DFT results

According to HISS, a trivalent carbon defect bonded to three silicon atoms near the interface of SiO$_2$ on the polar faces of 4H-SiC (0.8 Å into the 4H-SiC from interface 2, the C face, (000-1), of 4H-SiC against SiO2, total charge +1, reaction: among the atoms of C-H + H on an anion, a step that breaks C-H and C-H and forms H-H) (remark: one path at one site in one model; the same calculation in HSE06 missed its lab check) has an energy of the initial state relative to the neutral dangling bond alone, H2 in the gas and a hole at the valence edge of 4H-SiC of -2.09 eV and an energy of the final state relative to the neutral dangling bond alone, H2 in the gas and a hole at the valence edge of 4H-SiC of 0.10 eV.
At the HSE06 level, a Si dangling bond (backed by three C) near the interface of Al2O3 on 4H-SiC(0001) (0.8 Å into the 4H-SiC from interface 1, the Si face, (0001), of 4H-SiC against Al2O3, total charge +1, reaction: Si-H + H in a bond of the channel → bare Si + H2) (remark: one path at one site in one model; an end point may not be fully relaxed; this method missed its lab check) shows an energy of the initial state relative to the neutral dangling bond alone, H2 in the gas and a hole at the valence edge of 4H-SiC of -1.33 eV.